Simulation summary

Compound & Space group & Case & Functional & Remark & Result \\
\hline
non-crystalline InGaZnO4 & - & Zn atom (with a share of the trapped electrons; neighbours O at 1.94, 2.00 and 2.36 Å; nearest metal Ga at 2.42 Å; 1.54 Å from the defect) at an O vacancy (charge 0; the missing O was bonded to 1 Ga and 3 Zn; nearest metals Ga at 1.5 Å, Zn at 1.5 Å, Zn at 2.6 Å, Zn at 2.7 Å and Ga at 3.6 Å) & r2SCAN ΔSCF & not checked against measurements; a learned potential made the glass & Zn 2p BE shift vs. mean Zn BE of the defect-free film 0.45 eV \\
the gas-phase dissociation NiHBr → NiH + Br & - & - & B2GP-PLYP-D3(BJ)//ωB97X-D3(BJ) & not checked against measurements; spin-contaminated & bond dissociation energy at 0 K 3.22 eV \\
scission of surface-bound CH3C(CH2)(CH3)NH2 into surface-bound CH3C(CH2)CH3 and NH2 on Cu(111) & - & - & RPBE//rev-vdW-DF2 & - & activation barrier relative to the adsorbed reactant 1.01 eV \\
W(100) with one W atom 1.5 Å below the surface replaced by Cu & - & - & r2SCAN+rVV10 on rescaled rev-vdW-DF2 geometries & the same calculation in rev-vdW-DF2 missed its lab check on pure metals & substitution energy of Cu for W relative to bulk Cu and bulk W 1.56 eV; seg. energy (ref. like site at depth 4.6 Å, negative favors this site) -0.21 eV \\
silver on the Co sublattice at the Σ11 (113)[1-10] symmetric tilt grain boundary in fluorite CoSi2 & - & solute coverage 2.13 atoms/nm² & r2SCAN + Landauer transport & this method missed its lab check on pure metals' clean boundaries; may not be converged & additional specific resistance due to the solute 0.48 fΩ m²; area-normalized resistance 2.47 fΩ m²; average probability of electron reflection 66.4 %; Landauer conductance divided by cross-sectional area 0.2694 ×10¹⁵ S/m² \\
ferroelectric TaLiO3 & - & tungsten interstitial defect & DD-RSH-CAM & a lower state may be missing; spin-orbit coupling matters here, and is left out; less sure for a partly filled d or f shell; the guest may have taken a host atom's site; this method missed its lab check & charge-state transition level (+/2+) referenced to the VBM 5.37 eV; charge-state transition level (+/2+) under the CBM 1.26 eV \\
the reaction Ru(C2H5)* → Ru(C2H4)* + H* on Ru(10-15) & - & - & r2SCAN+rVV10//rev-vdW-DF2 & the same calculation in rev-vdW-DF2 missed its lab check; the barrier may be too low, as DFT didn't follow the whole path & activation barrier relative to the adsorbed reactant 0.28 eV \\
Ti-doped monoclinic HfO2 (P21/c) with 12.5% of cation sites substituted & - & film constrained in plane to the (001) net of the polar phase, biaxially strained by 0%, own lowest-energy orientation, alloy modeled by one Hf28Ti4O64 SQS & LDA & not checked against measurements & minimum pseudocubic lattice parameter 4.937 Å; middle pseudocubic lattice parameter 5.156 Å; length of the longest pseudocubic cell edge 5.174 Å \\
AlN in the flat-layer P6_3/mmc-type hexagonal structure (planarity imposed), with Mg on 16.7% and Ta on 8.33% of cation sites & - & wz (0001) in-plane lattice, ε∥ = +3%, 1 SQS, Al36Mg8Ta4N48 & r2SCAN & not checked against measurements & energy difference from the wurtzite film, E − E_film(wurtzite) 130.8 meV per formula unit \\
aqueous cleavage of the Si-O bond of SiH2(OH)-OSiH3 (a cluster model of hydrogen silsesquioxane) by water (helped by H3PO4) & - & plus 3 explicit H2O, etchant conc. 1 M, proceeding associatively & ωB97M-V/SMD//B3LYP-D4 & this method missed its lab check; the change with temperature is unreliable & Gibbs energy of activation at 80 °C taken as the largest increase from the reactants or any preceding minimum 90.3 kJ mol⁻¹; base-10 logarithm of the per-bond Eyring rate in s⁻¹ at 80 °C and an etchant concentration of 1 mol L⁻¹ -0.5; Gibbs energy of activation at 160 °C taken as the largest increase from the reactants or any preceding minimum 107.0 kJ mol⁻¹; base-10 logarithm of the per-bond Eyring rate in s⁻¹ at 160 °C and an etchant concentration of 1 mol L⁻¹ 0.0 \\
HfN & Fm-3m & Ta migration by the vacancy mechanism, on Hf's site, paired with a vacancy of Hf & RPBE on r2SCAN geometries & not checked against measurements; activation energies built on it missed their lab check & barrier to long-range 3D migration 4.34 eV; peak energy of the highest impurity–vacancy exchange step, measured from the most strongly bound impurity–vacancy pair 4.34 eV \\
SiGe (F-43m) with N on 1.56% of the Ge sites (3.7×10²⁰ cm⁻³) & - & ordered alloy, periodic array of neutral dopants, at the undoped r2SCAN lattice, site symmetry 3m, no spin-orbit coupling & r2SCAN & not checked against measurements; the conduction band edge is ill-defined & energy shift of the lowest minority-spin split CBM level relative to the undoped host -0.162 eV; weight of the conduction band minimum (CBM) state in its lowest split level, minority spin 33 %; dopant-induced shift ΔE of the second-lowest sublevel of the minority-spin conduction-band edge 0.066 eV; spectral weight of the 2nd-lowest sublevel of the split CB edge for minority spin 43 %; shift on doping of the third-lowest level into which the conduction band edge splits (minority spin) 0.144 eV; spectral weight of the third-lowest level into which the conduction band edge splits (minority spin) 21 % \\